Computed values

MACE-MPA-0 (machine-learned potential) run on HfS2, sheet, +1.5% uniaxial strain in its plane, at right angles to a shortest lattice vector finished: strain-induced change in total energy = 2.036 meV per atom, 2D uniaxial stress σ (positive in tension) = 1.117 N/m
PBE+D3 run on tetragonal LaOF [P4/nmm], ε_[110] = -1.2%, uniaxial finished: strain-induced change in total energy = 1.286 meV per atom, σ_uniaxial (tensile > 0) = -2.135 GPa
LDA run on ordered In0.75Ga0.25Se [I-42m], (001)-plane biaxial strain: +1% finished: strain-induced change in total energy = 0.949 meV per atom, mean in-plane stress σ∥ (positive = tensile) = 0.610 GPa
PET-MAD-S 1.6 (machine-learned potential) run on ordered Zr0.5Ti0.5O2 [Cmmm], (001)-plane biaxial strain: -2% finished: strain-induced change in total energy = 11.08 meV per atom, mean in-plane stress σ∥ (positive = tensile) = -7.842 GPa
PBE run on Ge5Si7 [P3m1], (10-10)-plane biaxial strain: -0.5% finished: strain-induced change in total energy = 0.624 meV per atom, mean in-plane stress σ∥ (positive = tensile) = -0.934 GPa
PBEsol run on Hg2Zn2SeSTe2 [P3m1], -3% uniaxial strain along [0001] finished: strain-induced change in total energy = 6.257 meV per atom, σ_uniaxial (tensile > 0) = -2.352 GPa
CHGNet 0.3.0 (machine-learned potential) run on V4AlC3 MAX phase, (0001)-plane biaxial strain: +1.5% finished: strain-induced change in total energy = 3.816 meV per atom, mean in-plane stress σ∥ (positive = tensile) = 3.896 GPa
optB88-vdW run on rock-salt LaAs, ε_[110] = +1.5%, uniaxial finished: strain-induced change in total energy = 1.908 meV per atom, σ_uniaxial (tensile > 0) = 1.366 GPa
r2SCAN run on BaSrHfTiO6 [Cm], ε_[001] = -2%, uniaxial finished: strain-induced change in total energy = 4.802 meV per atom, σ_uniaxial (tensile > 0) = -5.647 GPa
EAM (force field) run on hexagonal Laves phase TiFe2, (0001)-plane biaxial strain: -1.5% finished: strain-induced change in total energy = 6.344 meV per atom, mean in-plane stress σ∥ (positive = tensile) = -5.237 GPa
PBE run on Mg2Zn2SeTe3 [Pmm2], +3.6% shear strain between [001] and [010] finished: strain-induced change in total energy = 2.656 meV per atom, τ_shear = 0.785 GPa
non-SCC DFTB (tight binding) run on stishovite (SiO2) [P4_2/mnm], ε_[110] = +4.5%, uniaxial finished: strain-induced change in total energy = 25.98 meV per atom, σ_uniaxial (tensile > 0) = 23.24 GPa
PBEsol run on Y2SiGeO7 [Cm], ε_[010] = -3%, uniaxial finished: strain-induced change in total energy = 3.487 meV per atom, σ_uniaxial (tensile > 0) = -2.556 GPa
PET-OMat-S (machine-learned potential) run on BaCaLuAsO6 [P42/mmc], +2% biaxial strain in the (001) plane finished: strain-induced change in total energy = 9.586 meV per atom, mean in-plane stress σ∥ (positive = tensile) = 5.635 GPa
PET-OMAD-S (machine-learned potential) run on Ir3Pt [Cmmm], ε_[100] = +1.6%, uniaxial finished: strain-induced change in total energy = 5.044 meV per atom, σ_uniaxial (tensile > 0) = 6.910 GPa
PBEsol run on Zn4S3Se [P3m1], +1.5% biaxial strain in the (0001) plane, other dimensions held finished: strain-induced change in total energy = 4.373 meV per atom, mean in-plane stress σ∥ (positive = tensile) = 2.495 GPa
PBEsol run on In2Ga2SeTe3 [Fmm2], (001)-plane biaxial strain: +2.4% finished: strain-induced change in total energy = 5.869 meV per atom, mean in-plane stress σ∥ (positive = tensile) = 1.462 GPa
MACE-MPA-0 (machine-learned potential) run on ordered W0.125Mo0.875N [P3m1], (0001)-plane biaxial strain: -0.5% (remark: doubtful) finished: strain-induced change in total energy = 1.087 meV per atom, mean in-plane stress σ∥ (positive = tensile) = -3.884 GPa
SevenNet-l3i5 (machine-learned potential) run on CeNi4Si [Cmmm], (001)-plane biaxial strain: -1.5% finished: strain-induced change in total energy = 4.688 meV per atom, mean in-plane stress σ∥ (positive = tensile) = -3.740 GPa
PBEsol run on Ga8SnGeO16 [P-1], -3% biaxial strain in the (010) plane, other dimensions held (remark: doubtful: two programs disagree under PBEsol) finished: strain-induced change in total energy = 29.12 meV per atom
PBE+D3(BJ) run on α-PtO2 [P-3m1], (0001) in-plane biaxial strain of +3.6%, no out-of-plane cell relaxation finished: strain-induced change in total energy = 39.65 meV per atom, mean in-plane stress σ∥ (positive = tensile) = 14.36 GPa
PBE run on Ni3AgCu2Sn2 [Cmmm], (100)-plane biaxial strain: -0.8% finished: strain-induced change in total energy = 0.857 meV per atom, mean in-plane stress σ∥ (positive = tensile) = -1.228 GPa
LDA run on vacancy-ordered double perovskite K2PtBr6 [Fm-3m], (001)-plane biaxial strain: +3% finished: strain-induced change in total energy = 3.061 meV per atom, mean in-plane stress σ∥ (positive = tensile) = 0.519 GPa
PBE run on ordered SnSe0.5Te0.5, free-standing 2D crystal, in-plane εxx = εyy = +1% finished: strain-induced change in total energy = 2.188 meV per atom, average in-plane stress σ2D (+ tensile, − compressive) = 0.659 N/m
MACE-MPA-0 (machine-learned potential) run on GaAlPSb [P3m1], +1.12% shear strain between [1-100] and [0001] finished: strain-induced change in total energy = 0.300 meV per atom, τ_shear = 0.332 GPa
PET-OMAD-S (machine-learned potential) run on Sc4GaAl3N8 [Pm], ε_[100] = +2%, uniaxial finished: strain-induced change in total energy = 4.704 meV per atom, σ_uniaxial (tensile > 0) = 7.463 GPa
MACE-MPA-0 (machine-learned potential) run on K2PbSiTe4 [C2/m], +0.75% biaxial strain in the (001) plane finished: strain-induced change in total energy = 0.559 meV per atom, mean in-plane stress σ∥ (positive = tensile) = 0.341 GPa
HSE06 run on GeSSe, free-standing 2D crystal, in-plane εxx = εyy = +1% (remark: doubtful: it includes the strain energy of another functional's geometry) finished: strain-induced change in total energy = 6.775 meV per atom
PET-OMAD-S (machine-learned potential) run on ordered Ge0.75Si0.25 [C2/m], (100)-plane biaxial strain: -1.6% finished: strain-induced change in total energy = 5.629 meV per atom, mean in-plane stress σ∥ (positive = tensile) = -2.627 GPa
PET-MAD-S 1.6 (machine-learned potential) run on Ba3SrTa2O9 [P-3m1], +1.6% biaxial strain in the (11-20) plane, other dimensions held finished: strain-induced change in total energy = 5.174 meV per atom, mean in-plane stress σ∥ (positive = tensile) = 3.181 GPa
PBEsol run on yavapaiite-type BaMoP2O8, (001)-plane biaxial strain: -0.8% finished: strain-induced change in total energy = 0.968 meV per atom, mean in-plane stress σ∥ (positive = tensile) = -1.056 GPa
PBEsol run on tetragonal WO3 [P4/ncc], +3.6% biaxial strain in the (001) plane finished: strain-induced change in total energy = 23.48 meV per atom, mean in-plane stress σ∥ (positive = tensile) = 10.70 GPa